## gas-phase dissociation AlH(OtBu)⁻ → Al(OtBu) + H⁻
ωB97M-V//ωB97X-D3(BJ) results
remark: not checked against measurements
0 K dissociation energy: 1.73 eV

## gas-phase dissociation InMe(NH2)⁺ → In(NH2) + CH3⁺
ωB97M-V//ωB97X-D3(BJ) results
remark: not checked against measurements
0 K dissociation energy: 4.35 eV